Computed values

- tetragonal-phase (P4mm) PbTiO₃(001) with RuO₂-terminated SrRuO₃(001) top and bottom contacts shorted together, 17 cation planes thick, ending in PbO, cubic perovskite SrRuO3 strained to fit the film, abrupt single-domain model, with Sr in place of all the outermost cations at its top interface, polarized away from the top interface, planes counted from the interface that the polarization points away from: r2SCAN+rVV10 (remark: not checked against measurements) layer-projected DOS at the Fermi energy, cation layer 7 2.4e-06 per eV per cation, layer-projected DOS at the Fermi energy, cation layer 8 4.6e-07 per eV per cation, layer-projected DOS at the Fermi energy, cation layer 9 2.7e-07 per eV per cation, layer-projected DOS at the Fermi energy, cation layer 10 1.8e-06 per eV per cation, layer-projected DOS at the Fermi energy, cation layer 11 1e-06 per eV per cation, layer-projected DOS at the Fermi energy, cation layer 12 4.3e-05 per eV per cation
- a shorted capacitor of wurtzite Al0.67Sc0.33N (0001) between Al-ended RuAl(001) electrodes, 8 cation planes thick, ordered alloy with zigzag chains of the rarer cation, CsCl-type RuAl strained to fit the film, abrupt single-domain model, planes counted from the interface that the polarization points away from: r2SCAN+rVV10 (remark: not checked against measurements; the electrode is strained by up to 5.5%) layer-projected DOS at the Fermi energy, cation layer 7 0.018 per eV per cation, layer-projected DOS at the Fermi energy, cation layer 8 0.090 per eV per cation
- short-circuited Rh(001)/KNbO₃(001)/Rh(001) capacitor with a tetragonal P4mm film, 17 cation planes thick, ending in NbO2, fcc Rh strained to fit the film, abrupt single-domain model, planes counted from the interface that the polarization points away from: r2SCAN+rVV10 (remark: not checked against measurements) layer-projected DOS at the Fermi energy, cation layer 7 0.0044 per eV per cation, layer-projected DOS at the Fermi energy, cation layer 8 0.00023 per eV per cation, layer-projected DOS at the Fermi energy, cation layer 9 0.026 per eV per cation, layer-projected DOS at the Fermi energy, cation layer 10 0.00095 per eV per cation, layer-projected DOS at the Fermi energy, cation layer 11 0.096 per eV per cation, layer-projected DOS at the Fermi energy, cation layer 12 0.0024 per eV per cation
- wurtzite AlN(0001) film sandwiched between two Ni(111) electrodes under short-circuit boundary conditions, MFM stack with abrupt interfaces, single-domain FE of 8 cation layers, FCC nickel strained to the FE lattice, first layer at the contact with P directed away from the metal: r2SCAN+rVV10 (remark: not checked against measurements) layer-projected DOS at the Fermi energy, cation layer 7 0.0046 per eV per cation, layer-projected DOS at the Fermi energy, cation layer 8 0.013 per eV per cation
- a shorted capacitor of tetragonal (P4mm) PbTiO3 (001) between Al(001) electrodes, 17 cation planes thick, ending in PbO, fcc Al strained to fit the film, abrupt single-domain model, planes counted from the interface that the polarization points away from: r2SCAN+rVV10 (remark: not checked against measurements) layer-projected DOS at the Fermi energy, cation layer 7 2.6e-06 per eV per cation, layer-projected DOS at the Fermi energy, cation layer 8 2.6e-06 per eV per cation, layer-projected DOS at the Fermi energy, cation layer 9 3.7e-07 per eV per cation, layer-projected DOS at the Fermi energy, cation layer 10 7.9e-06 per eV per cation, layer-projected DOS at the Fermi energy, cation layer 11 3.8e-06 per eV per cation, layer-projected DOS at the Fermi energy, cation layer 12 0.00013 per eV per cation
- short-circuited ZrB₂(0001)/AlN(0001)/ZrB₂(0001) capacitor with a wurtzite film and Zr-terminated electrodes, t = 8 cation planes, ZrB₂ (AlB₂ type) strained to film, abrupt, single-domain, planes numbered along +P: r2SCAN+rVV10 (remark: not checked against measurements) layer-projected DOS at the Fermi energy, cation layer 7 0.0020 per eV per cation, layer-projected DOS at the Fermi energy, cation layer 8 0.0062 per eV per cation
- a shorted capacitor of tetragonal (P4mm) BaTiO3 (001) between SrO-ended SrRuO3(001) electrodes, 17 cation planes thick, ending in TiO2, cubic perovskite SrRuO3 strained to fit the film, abrupt single-domain model, with Hf in place of all the outermost cations at its top interface, polarized toward the top interface, planes counted from the interface that the polarization points away from: r2SCAN+rVV10 (remark: not checked against measurements) layer-projected DOS at the Fermi energy, cation layer 7 4.2e-06 per eV per cation, layer-projected DOS at the Fermi energy, cation layer 8 7.1e-08 per eV per cation, layer-projected DOS at the Fermi energy, cation layer 9 8.3e-07 per eV per cation, layer-projected DOS at the Fermi energy, cation layer 10 2.8e-08 per eV per cation, layer-projected DOS at the Fermi energy, cation layer 11 4.6e-06 per eV per cation, layer-projected DOS at the Fermi energy, cation layer 12 3.9e-07 per eV per cation
- shorted thin-film capacitor of wurtzite-structured AlN(0001) with Si-terminated NiSi₂(001) as top and bottom electrodes, 8 cation planes thick, fluorite-type NiSi2 strained to fit the film, abrupt single-domain model, planes counted from the interface that the polarization points away from: r2SCAN+rVV10 (remark: not checked against measurements; an electrode reconstructed) layer-projected DOS at the Fermi energy, cation layer 7 0.00097 per eV per cation, layer-projected DOS at the Fermi energy, cation layer 8 0.0096 per eV per cation
- a shorted capacitor of tetragonal (P4mm) PbTiO3 (001) between Pt(001) electrodes, 21 cation planes thick, ending in PbO, fcc Pt strained to fit the film, abrupt single-domain model, planes counted from the interface that the polarization points away from: r2SCAN+rVV10 (remark: not checked against measurements) layer-projected DOS at the Fermi energy, cation layer 7 7.7e-06 per eV per cation, layer-projected DOS at the Fermi energy, cation layer 8 2.2e-06 per eV per cation, layer-projected DOS at the Fermi energy, cation layer 9 5.4e-07 per eV per cation, layer-projected DOS at the Fermi energy, cation layer 10 1.4e-07 per eV per cation, layer-projected DOS at the Fermi energy, cation layer 11 6.3e-08 per eV per cation, layer-projected DOS at the Fermi energy, cation layer 12 8.7e-08 per eV per cation
- tetragonal-phase (P4mm) BaTiO₃(001) with IrO₂-terminated SrIrO₃(001) top and bottom contacts shorted together, 17 cation planes thick, ending in BaO, cubic perovskite SrIrO3 strained to fit the film, abrupt single-domain model, planes counted from the interface that the polarization points away from: r2SCAN+rVV10 (remark: not checked against measurements) layer-projected DOS at the Fermi energy, cation layer 7 2.6e-07 per eV per cation, layer-projected DOS at the Fermi energy, cation layer 8 3.2e-07 per eV per cation, layer-projected DOS at the Fermi energy, cation layer 9 2.8e-08 per eV per cation, layer-projected DOS at the Fermi energy, cation layer 10 1.9e-06 per eV per cation, layer-projected DOS at the Fermi energy, cation layer 11 3.1e-07 per eV per cation, layer-projected DOS at the Fermi energy, cation layer 12 3.3e-05 per eV per cation
- ferroelectric Pca2_1 Hf₀.₅Zr₀.₅O₂(001) film sandwiched between Mo(110) electrodes under short-circuit conditions, 8 cation planes thick, ordered alloy, bcc Mo strained to fit the film, abrupt single-domain model, polarization counted from cubic fluorite, with 1/2 F added for each outermost cation at its top interface, polarized away from the top interface, planes counted from the interface that the polarization points away from: r2SCAN+rVV10 (remark: not checked against measurements) layer-projected DOS at the Fermi energy, cation layer 7 0.0087 per eV per cation, layer-projected DOS at the Fermi energy, cation layer 8 0.15 per eV per cation
- a shorted capacitor of polar (Pca21) Hf0.5Zr0.5O2 (001) between Ta(001) electrodes, 8 cation planes thick, ordered alloy, bcc Ta strained to fit the film, abrupt single-domain model, polarization counted from cubic fluorite, planes counted from the interface that the polarization points away from: r2SCAN+rVV10 (remark: not checked against measurements) layer-projected DOS at the Fermi energy, cation layer 7 0.015 per eV per cation, layer-projected DOS at the Fermi energy, cation layer 8 0.27 per eV per cation
- (001)-oriented polar orthorhombic Hf₀.₅Zr₀.₅O₂ (space group Pca2_1) between short-circuited titanium-terminated TiN(111) electrodes, 8 cation planes thick, ordered alloy, rock-salt TiN strained to fit the film, abrupt single-domain model, polarization counted from cubic fluorite, polarized from bottom to top, with one O vacancy between cation planes 3 and 4 from the bottom, on a site that is fourfold in the bulk, one per 79 Å², neutral cell, planes counted from the interface that the polarization points away from: r2SCAN+rVV10 (remark: not checked against measurements; the film became distorted at an interface) layer-projected DOS at the Fermi energy, cation layer 7 0.061 per eV per cation, layer-projected DOS at the Fermi energy, cation layer 8 0.32 per eV per cation
- short-circuited WN(0001)/Al₀.₆₇Sc₀.₃₃N(0001)/WN(0001) capacitor with a wurtzite film and N-terminated electrodes, 8 cation planes thick, ordered alloy with zigzag chains of the rarer cation, NiAs-type WN strained to fit the film, abrupt single-domain model, planes counted from the interface that the polarization points away from: r2SCAN+rVV10 (remark: not checked against measurements; an electrode reconstructed) layer-projected DOS at the Fermi energy, cation layer 7 0.0030 per eV per cation, layer-projected DOS at the Fermi energy, cation layer 8 0.0029 per eV per cation
- short-circuited capacitor of tetragonal P4mm PbTiO₃(001) with Rh-terminated RhAl(001) electrodes, abrupt interfaces, CsCl-type RhAl strained to match a single-domain, PbO-terminated film of 17 cation planes, numbered from the film face carrying negative bound charge: r2SCAN+rVV10 (remark: not checked against measurements; the electrode is strained by up to 7.8%) layer-projected DOS at the Fermi energy, cation layer 7 1.3e-05 per eV per cation, layer-projected DOS at the Fermi energy, cation layer 8 4.2e-06 per eV per cation, layer-projected DOS at the Fermi energy, cation layer 9 2.7e-06 per eV per cation, layer-projected DOS at the Fermi energy, cation layer 10 2.9e-06 per eV per cation, layer-projected DOS at the Fermi energy, cation layer 11 2e-05 per eV per cation, layer-projected DOS at the Fermi energy, cation layer 12 7.1e-05 per eV per cation
- short-circuited ZrB₂(0001)/GaN(0001)/ZrB₂(0001) capacitor with a wurtzite film and B-terminated electrodes, t = 8 cation planes, ZrB₂ (AlB₂ type) strained to film, abrupt, single-domain, planes numbered along +P: r2SCAN+rVV10 (remark: not checked against measurements) layer-projected DOS at the Fermi energy, cation layer 7 0.0026 per eV per cation, layer-projected DOS at the Fermi energy, cation layer 8 0.021 per eV per cation
- FE Hf₀.₅Zr₀.₅O₂(001) (Pca2_1) between Si-terminated WSi₂(001) plates with no voltage across them, 8 cation planes thick, ordered alloy, tetragonal WSi2 strained to fit the film, abrupt single-domain model, polarization counted from cubic fluorite, planes counted from the interface that the polarization points away from: r2SCAN+rVV10 (remark: not checked against measurements) layer-projected DOS at the Fermi energy, cation layer 7 0.0065 per eV per cation, layer-projected DOS at the Fermi energy, cation layer 8 0.081 per eV per cation
- (001)-oriented polar orthorhombic ZrO₂ (space group Pca2_1) between short-circuited oxygen-terminated RuO₂(100) electrodes, 8 cation planes thick, rutile RuO2 strained to fit the film, abrupt single-domain model, polarization counted from cubic fluorite, polarity named as it started, planes counted from the interface that the polarization points away from: r2SCAN+rVV10 (remark: not checked against measurements; the film's middle turned into the tetragonal phase; an electrode reconstructed) layer-projected DOS at the Fermi energy, cation layer 7 0.0026 per eV per cation, layer-projected DOS at the Fermi energy, cation layer 8 0.047 per eV per cation
- a shorted capacitor of polar (Pca21) HfO2 (001) between Si-ended WSi2(001) electrodes, 8 cation planes thick, tetragonal WSi2 strained to fit the film, abrupt single-domain model, polarization counted from cubic fluorite, planes counted from the interface that the polarization points away from: r2SCAN+rVV10 (remark: not checked against measurements) layer-projected DOS at the Fermi energy, cation layer 7 0.0067 per eV per cation, layer-projected DOS at the Fermi energy, cation layer 8 0.086 per eV per cation
- shorted thin-film capacitor of wurtzite-structured Al₀.₆₇Sc₀.₃₃N(0001) with Ti-terminated TiN(111) as top and bottom electrodes, 8 cation planes thick, ordered alloy with zigzag chains of the rarer cation, rock-salt TiN strained to fit the film, single domain, with 1/3 N added for each outermost cation at its top interface, polarized away from the top interface, planes counted from the interface that the polarization points away from: r2SCAN+rVV10 (remark: not checked against measurements; the electrode is strained by up to 5.6%; an interface reacted) layer-projected DOS at the Fermi energy, cation layer 7 0.0079 per eV per cation, layer-projected DOS at the Fermi energy, cation layer 8 0.026 per eV per cation
- shorted thin-film capacitor of wurtzite-structured Al₀.₆₇Sc₀.₃₃N(0001) with Ti-terminated TiC(111) as top and bottom electrodes, thickness 8 cation layers, zigzag-chain ordering of the minority cation, B1-TiC strained to the film's in-plane lattice, single domain, abrupt interfaces, P pointing from the first layer to the last: r2SCAN+rVV10 (remark: not checked against measurements; the electrode is strained by up to 7.1%) layer-projected DOS at the Fermi energy, cation layer 7 0.027 per eV per cation, layer-projected DOS at the Fermi energy, cation layer 8 0.10 per eV per cation
- a shorted capacitor of polar (Pca21) Hf0.5Zr0.5O2 (001) between SrO-ended SrVO3(001) electrodes, 8 cation planes thick, ordered alloy, cubic perovskite SrVO3 strained to fit the film, abrupt single-domain model, polarization counted from cubic fluorite, planes counted from the interface that the polarization points away from: r2SCAN+rVV10 (remark: not checked against measurements; the electrode is strained by up to 6.8%) layer-projected DOS at the Fermi energy, cation layer 7 0.00025 per eV per cation, layer-projected DOS at the Fermi energy, cation layer 8 0.0083 per eV per cation
- short-circuited MoSi₂(110)/wurtzite AlN(0001)/MoSi₂(110) capacitor, 8 cation planes thick, tetragonal MoSi2 strained to fit the film, abrupt single-domain model, planes counted from the interface that the polarization points away from: r2SCAN+rVV10 (remark: not checked against measurements; an electrode reconstructed) layer-projected DOS at the Fermi energy, cation layer 7 0.0063 per eV per cation, layer-projected DOS at the Fermi energy, cation layer 8 0.021 per eV per cation
- tetragonal-phase (P4mm) PbZr₀.₅Ti₀.₅O₃(001) with IrO₂-terminated SrIrO₃(001) top and bottom contacts shorted together, 17 cation planes thick, ending in PbO, ordered alloy, cubic perovskite SrIrO3 strained to fit the film, abrupt single-domain model, planes counted from the interface that the polarization points away from: r2SCAN+rVV10 (remark: not checked against measurements) layer-projected DOS at the Fermi energy, cation layer 7 6.5e-07 per eV per cation, layer-projected DOS at the Fermi energy, cation layer 8 2.9e-07 per eV per cation, layer-projected DOS at the Fermi energy, cation layer 9 8.9e-08 per eV per cation, layer-projected DOS at the Fermi energy, cation layer 10 4.2e-07 per eV per cation, layer-projected DOS at the Fermi energy, cation layer 11 2.2e-06 per eV per cation, layer-projected DOS at the Fermi energy, cation layer 12 1.4e-05 per eV per cation